According to HSE06, the (10-10) surface of ScPdP in P-62m (22.6 Å film) has a DOS within ~0.2 eV of E_F of 0.206 states/eV per atom.

According to revM11, Cd_Li in dilithium oxide in Fm-3m (3.85% Cd substitution) has a total spin moment m_s of the cell of 1 μB and a maximum site-projected spin moment of 0.251 μB.

At the LDA level, a (11-20) slab of CdHgS2 in R3m (4.1-Å-thick slab) shows an EA of 3.9 eV.

At the HSE06 level, Hf3TiTa4Cr4 in P2/m shows a computed band gap of 0.0 eV.

According to HSE06, a (100) slab of Pd2GeSi in P21 (4.9-Å-thick slab) (remark: doubtful: it includes the strain energy of another functional's geometry) has a specific surface energy of 0.6 J m⁻².

According to HSE06, Ag3Al5 in Cm has a DOS within ~0.2 eV of E_F of 0.190 states/eV per atom.

According to GGA-PBEsol, Mg_Ni (site 1 of 2) in alpha-nickel(II) molybdate (substituted fraction x = 1/4) has a total spin moment m_s of the cell of 6 μB and a maximum site-projected spin moment of 1.503 μB.

At the HSE06 level, the (001) surface of KTcO3 in P21/m (6.5 Å film) (remark: doubtful: it includes the strain energy of another functional's geometry) shows a specific surface energy of 0.1 J m⁻².